Calculated properties

With HSE06, we obtain for AuIn<sub>3</sub>N<sub>4</sub>Sr<sub>4</sub> (I4mm) (-1.5% biaxial strain in the (001) plane) a density of states within about 0.4 eV of the Fermi level of 0.180 states/eV per atom.

Calculations on Cu<sub>2</sub>GeHgSe<sub>2</sub>Te<sub>2</sub> (C2) with HSE06 (remark: doubtful: it includes the strain energy of another functional's geometry) yield an energy of formation of -0.29 eV per atom.

Calculations on Cd<sub>4</sub>MnSe<sub>4</sub>Te (I-4) with HSE06 yield an elastic constant C44 of 22.52 GPa, a largest spin moment on one atom of 4.567 μB, a Poisson's ratio (Hill average) of 0.351, a longitudinal speed of sound in a polycrystal of 3.598 km/s, a transverse speed of sound in a polycrystal of 1.726 km/s and an elastic Debye temperature of 187.0 K.

Calculations on Rh<sub>6</sub>SbTa (P4/mmm) with BLYP yield a density of states within about 0.2 eV of the Fermi level of 0.620 states/eV per atom.